- chromium niobium vanadium oxide Cr2NbVO8 (#44): r2SCAN+U E_form -2.5 eV atom⁻¹
- BaMgSiS4 (P-42m): r2SCAN+rVV10 E_form -1.6 eV atom⁻¹
- ThNi2Si (Cmcm): r2SCAN E_form -0.6 eV atom⁻¹
- lithium vanadium arsenide LiVAs (#129): PBEsol E_form -0.6 eV atom⁻¹
- Ba-Cd-Zn compound BaCdZn (#194): r2SCAN E_form -0.3 eV atom⁻¹
- C15 NaAu2: r2SCAN E_form -0.4 eV atom⁻¹
- orthorhombic MgGeN2 (Pna21): PBE E_form -0.6 eV atom⁻¹
- titanium molybdenum boride Ti2MoB4 (#25): r2SCAN E_form -1.0 eV atom⁻¹
- barium lutetium thorium oxide BaLu2ThO6 (#26): HSE06 E_form -3.5 eV atom⁻¹
- potassium palladium bromide K2PdBr4 (#139): r2SCAN+rVV10 E_form -1.3 eV atom⁻¹; vs lab value: K2PdBr4 (P4/mmm): formation enthalpy = -908.8 kJ/mol, or -1.346 eV/atom
- cesium manganese vanadium oxide Cs4Mn3V4O15 (#146): r2SCAN+U E_form -2.3 eV atom⁻¹
- Sc3TiCo2 (Fd-3m): r2SCAN E_form -0.2 eV atom⁻¹
- cesium magnesium antimonide Cs4MgSb2 (#166): PBE E_form -0.4 eV atom⁻¹
- LaOsBH (P4/nmm): r2SCAN E_form -0.5 eV atom⁻¹
- Y-Fe compound YFe2 (#194): PBE E_form 0.0 eV atom⁻¹
- cubic double perovskite Ba2ScOsO6: r2SCAN E_form -2.8 eV atom⁻¹